First-principles data

| formula | symmetry | method | result |
|---|---|---|---|
| In2Ga2AlP5 | #160 | PET-OMat-S+D3(BJ) (machine-learned potential) | shear modulus (Hill average) 39.12 GPa; Young's modulus (Hill average) 99.90 GPa; elastic constant C11 132.6 GPa; elastic constant C12 47.55 GPa; elastic constant C13 39.95 GPa; elastic constant C33 151.1 GPa |
| NiIr3 | #221 | SevenNet-l3i5 (machine-learned potential) | shear modulus (Hill average) 110.8 GPa; Young's modulus (Hill average) 298.4 GPa; highest zone-centre vibration of the computed cell 180.6 cm⁻¹; energy of mixing from Ir and Ni in the Fm-3m structure 22.00 meV/atom; Poisson's ratio (Hill average) 0.346; longitudinal speed of sound in a polycrystal 4.933 km/s |
| TaNbCN | #174 | PET-OMat-S (machine-learned potential) | shear modulus (Hill average) 149.1 GPa; Young's modulus (Hill average) 379.5 GPa; elastic constant C11 449.9 GPa; elastic constant C12 202.6 GPa; elastic constant C13 152.2 GPa; elastic constant C33 601.8 GPa |
| Ni2Cu3 | #12 | MACE-MPA-0 (machine-learned potential) | shear modulus (Hill average) 61.69 GPa; Young's modulus (Hill average) 163.0 GPa; Poisson's ratio (Hill average) 0.321; longitudinal speed of sound in a polycrystal 5.132 km/s; transverse speed of sound in a polycrystal 2.634 km/s; elastic Debye temperature 389.1 K |